Calculated properties

## Ba3Ga2 (space group P4/mbm)
r2SCAN+SOC results
density of states within about 0.4 eV of the Fermi level: 1.120 states/eV per atom

## Ca4RhPd3 (space group P4/mmm, no. 123), neutral rhodium vacancy defect, 32-atom host supercell, chemical potentials taken from the elemental phases
r²SCAN results
formation energy: 0.28 eV

## SrIrIn6 (space group Pmma, no. 51), neutral strontium vacancy defect, simulation box of 32 atoms
HISS results
density of states within about 0.4 eV of the Fermi level: 0.246 states/eV per atom

## ZrNCl, substitutional carbon impurity at the nitrogen site in a sheet, 1 of 8 replaced
r2SCAN+rVV10 results
work function: 6.89 eV

## MnCdAl4O8 (space group F-43m, no. 216)
GGA-PBEsol results
formation energy: -2.59 eV/atom

## RbInBr2 (space group C2/c, no. 15)
HSE results
remark: doubtful: it relaxed to a cell whose proportions differ from the given one's by over 8%
calculated band gap: 3.03 eV

## Mo3C2Si (space group P63/mmc), Re substituting for Mo (6-fold site), 1 in 24
r²SCAN results
lattice constant a: 3.090 Å
lattice constant c: 17.34 Å
mean distance from the doped site to its 6 nearest neighbours: 2.181 Å
change in volume per atom: -0.090 %

## (11-20)-oriented Al2B2P3Sb surface (space group R3m, no. 160), 9.1 Å thick film
HSE results
calculated smallest direct gap: 1.306 eV

## CrFe2Pt9 (space group P4/mmm, no. 123), neutral chromium-on-iron antisite defect, simulation box of 48 atoms
r²SCAN results
remark: not the ground state
mean outward shift of the defect site's first shell of neighbours: 0.015 Å
largest shift of a host atom: 0.028 Å

## ZrTiS4 (space group P2/m, no. 10), two-dimensional (2D) nanosheet, 2-layer slab
rev-vdW-DF2 results
electron affinity: 5.93 eV

## (101)-oriented TaPd5Al4 surface (space group P4/mmm, no. 123), 8.7 Å thick film
HSE12s results
remark: doubtful: the k-mesh, or the interpolation on it, may be too coarse
work function: 4.23 eV

## Bi3Sb3Se2Te7 (space group P1, no. 1), neutral native bismuth interstitial, 30-atom host supercell, chemical potentials taken from the elemental phases
r2SCAN+D3(BJ) results
formation energy: 1.54 eV